{"formula": "triclinic Y18MnMo5O36", "sg": "P-1, triclinic", "xc": "r2SCAN+U", "density [g/cm^3]": 5.31, "decomposition energy (negative if stable) [meV atom⁻¹]": 5}
{"formula": "tetragonal TiPd8Zn7", "sg": "P4/mmm, tetragonal", "xc": "r2SCAN", "volume [Å³ per atom]": 14.1}
{"formula": "monoclinic Pr2Ti3O9", "sg": "C2, monoclinic", "xc": "HSE06", "remark": "4f levels left out", "calculated bandgap [eV]": 3.64}
{"formula": "monoclinic Hg2In4Sn2SeS11", "sg": "C2/m, monoclinic", "xc": "r2SCAN+rVV10", "density [g/cm^3]": 5.29, "decomposition energy (negative if stable) [meV atom⁻¹]": 30, "cohesive energy per atom [eV per atom]": 3.35}
{"formula": "orthorhombic BaCu2O4", "sg": "Cmmm, orthorhombic", "xc": "r2SCAN+U", "average surface energy of the equilibrium crystal shape [J/m²]": 0.49, "proportion of the equilibrium particle surface occupied by the dominant facet type [%]": 76, "flatness of the crystal's equilibrium form": 1.48, "elongation of the Wulff shape": 1.49, "Wulff crystal sphericity": 0.78, "ΔE_f (5 nm particle) [eV per atom]": -1.352}
{"formula": "rhombohedral Ba2PtSe", "sg": "R-3m, rhombohedral", "xc": "r2SCAN", "calculated bandgap [eV]": 1.84}
{"formula": "monoclinic Hf5Pt2Cu3In3Sn2", "sg": "Cm, monoclinic", "xc": "r2SCAN+rVV10", "density [g/cm^3]": 11.33, "decomposition energy (negative if stable) [meV atom⁻¹]": 34, "cohesive energy per atom [eV per atom]": 5.42}
{"formula": "hexagonal Hf6Ta3Sn4C6", "sg": "P6_3/mmc, hexagonal", "xc": "r2SCAN", "density [g/cm^3]": 12.05, "decomposition energy (negative if stable) [meV atom⁻¹]": 42, "cohesive energy per atom [eV per atom]": 7.10, "density of states at the Fermi level [per eV per atom]": 0.29}
{"formula": "trigonal TaMo5HTe6Se2", "sg": "P3_1, trigonal", "xc": "r2SCAN", "ΔH_f [eV per atom]": -0.38}
{"formula": "Cu11MnSiO4(PO4)3", "sg": "P1", "xc": "r2SCANh", "ΔH_f [eV per atom]": -1.43}
{"formula": "cubic AcSCl", "sg": "F-43m, cubic", "case": "(110) facet", "xc": "r2SCAN+rVV10", "γ_surf [J/m²]": 0.60}
{"formula": "monoclinic Cd5(SH)S4Cl", "sg": "Pm, monoclinic", "case": "(001) facet", "xc": "HSE06, as a correction to r2SCAN+rVV10", "remark": "from the mean of two unlike faces", "ionization energy (HSE06) [eV]": 7.13, "hybrid-functional (HSE06) electron affinity at the most stable facet [eV]": 4.66}